DFT results

compound	system	method	remark	bond length Mo-O [Å]	shortest bond length Mo-Mo [Å]	longest bond length Mo-Mo [Å]	bond length Mo-O (to the adsorbate) [Å]
Mo(110), with half a layer of O in threefold hollows (2×1)	surface Mo atom (bonded to O and 10 Mo, and to O of the adsorbate; 1.1 Å below the adsorbate-free surface's top heavy atom) beside the adsorbed product of the step H2O → OH* + H* (H2O dissociates at a bond to H), coverage 0.89 per nm²	r2SCAN+rVV10	the product may have lower forms	2.06	2.60	3.24	2.22